Within r²SCAN-L, SrCaAuZn (Amm2, no. 38) is found to have a density of states within about 0.2 eV of the Fermi level of 0.671 states/eV per atom and a mean Fermi velocity of 4.176 10⁵ m/s.
Within DFT (PBEsol), a neutral Ni-on-V antisite in LaVNiP2 (I-4m2) (25-atom cell) is found to have a mean outward shift of the defect site's first shell of neighbours of -0.046 Å and a largest shift of a host atom of 0.073 Å.
CsAsS3 (Immm) was studied in DFT (r2SCAN), where its electron effective mass equals 1.38 electron masses.
Within r²SCAN+rVV10, Nb2Ni3Al (P63/mmc, no. 194) is found to have a calculated band gap of 0.0 eV.
A 2D sheet of ordered HfS1.2Se0.8 (C2/m, no. 12) (1 layer) was studied in r²SCAN+D3(BJ), where its hole mass (harmonic mean over directions) equals 0.233 m_e.
Mg2Zn2Al (P4/mbm, no. 127) was studied in DFT (r2SCAN), where its lattice constant a equals 6.603 Å, its lattice constant c equals 4.146 Å, its density equals 3.791 g/cm³, its mean distance to the nearest neighbour equals 2.618 Å and its shortest distance between two atoms equals 2.476 Å.
The (100) surface of HfWTi2O8 (Cmmm) (9.9 Å film) was studied in DFT (PBEsol) (remark: doubtful: the cells may differ in a second way, such as a distortion that only some of them made, so their differences needn't come from the stated change), where its work function equals 4.4 eV.
A silver substitutional on copper (Ag(Cu)) in MoNiCuAl (P4mm, no. 99) (25% Ag) was studied in TPSS, where its density of states within about 0.4 eV of the Fermi level equals 0.588 states/eV per atom.
a (100)-oriented CsCo2S2 surface (I4/mmm, no. 139) (3.7 Å film) was studied in DFT (r2SCAN) (remark: doubtful: it includes the strain energy of another functional's geometry), where its surface energy equals 0.6 J/m².
Within r²SCAN+SOC, a (110)-oriented RuPtP surface (F-43m, no. 216) (3.9 Å film) is found to have a work function of 5.1 eV.
Within DFT (PBEsol), Pd4BiAs3 (Imm2, no. 44) is found to have a lowest optical phonon at the zone centre (negative if imaginary) of 63.74 cm⁻¹.
A gold substitutional on zinc (Au(Zn)) (site 1 of 2) in SrAg6Zn6 (C2/m, no. 12) (1 in 12) was studied in r²SCAN+SOC (remark: doubtful: it includes the strain energy of another functional's geometry), where its substitution energy equals -0.5 eV.
Within r²SCAN+D3(BJ)-ATM, a neutral cadmium-site vacancy (V(Cd)) (site 3 of 3) in Cd3B2O6 (P-1, no. 2) (44-atom cell, from the pure elements) (remark: doubtful: it includes the strain energy of another functional's geometry) is found to have a formation energy of 5.5 eV.
Within DFT (r2SCAN), an yttrium substitutional on tellurium (Y(Te)) in beta-TeO3 (1 in 8) is found to have a substitution energy of -0.9 eV.
A neutral Au vacancy in CaAu4Ag2 (I4/mmm) (28-atom cell, from the pure elements) was studied in r²SCAN+D3(BJ), where its formation energy equals 0.9 eV.
Within DFT (PBEsol), Y2NiF8 (C2/m) is found to have a volume of 13 Å³ per atom.
A 2D sheet of SbP (P-1, no. 2) (4 layers) was studied in r²SCAN+D3(BJ), where its density of states within about 0.2 eV of the Fermi level equals 0.148 states/eV per atom.
Within LDA (VWN), a sheet of MgBrAt (C2/m) (2 layers) (remark: doubtful) is found to have a hole mass (harmonic mean over directions) of 0.408 m_e.
a (010)-oriented Y3RhPd2In2Sn surface (Amm2, no. 38) (13.2 Å film) was studied in HSE12s, where its work function equals 3.5 eV.
Within r²SCAN+D3(BJ), a (010)-oriented YNbO4 surface (P2/c, no. 13) (16.2 Å film) is found to have an electron affinity of 3.8 eV.
Within DFT (PBEsol), a (100)-oriented Sr3SiO surface (Pnma, no. 62) (14.1 Å film) is found to have an ionization energy of 1.8 eV.
Within DFT (PBEsol), IrRh2In3 (Cmmm, no. 65) is found to have a bulk modulus of 183 GPa.
Within DFT (PBEsol), a (100)-oriented Tl2TiO3 surface (Pnma, no. 62) (6.3 Å film) is found to have an electron affinity of 2.5 eV.
B substituting for Sn (site 1 of 2) in SnS2 (R-3m) (1 in 12) was studied in DFT (PBEsol), where its net spin moment of the cell equals 1 μB and its largest spin moment on one atom equals 0.461 μB.